First-principles data

Within r2SCAN shifted to the HSE06 gap, orthorhombic ZrGd$_{2}$O$_{5}$ [#63] is found to have a refractive index at 589 nm for light polarized along a of 1.92, an index of refraction along b at a wavelength of 589 nm of 1.96 and a n$_{c}$(589 nm) of 1.94.

Within r2SCAN+rVV10, triclinic C$_{18}$H$_{20}$MnN$_{4}$O$_{8}$ [#2] is found to have a principal EFG component V$_{zz}$ at the Mn site of 1.20 ×10²¹ V/m², a η of the EFG at Mn of 0.69, a Mn quadrupolar coupling constant C$_{Q}$ (absolute value) of 9.61 MHz and a highest nuclear quadrupole resonance frequency of manganese of 2.68 MHz.

triclinic C$_{24}$H$_{12}$B$_{2}$N$_{4}$O$_{4}$ [#2] was studied in r2SCAN+rVV10 shifted to the HSE06 gap, where its refractive index (589 nm, 6° from c) equals 1.70, its index of refraction at 589 nm along a principal axis tilted 15° from a equals 2.05 and its refractive index at 589 nm in a direction 37° from the b axis equals 5.02.

Within r2SCAN, hexagonal SnNi$_{3}$La$_{3}$ [#176] is found to have an ω$_{p}$ of 2.87 eV, an rms band velocity at the Fermi level of 3.78 ×10⁵ m/s, an electrical resistivity times electron MFP of 24.2 ×10⁻¹⁶ Ω m², a smallest principal plasma frequency of 1.57 eV, a maximum plasma energy ħω_p of 4.45 eV and a ρλ product along the best axis of 10.4 ×10⁻¹⁶ Ω m².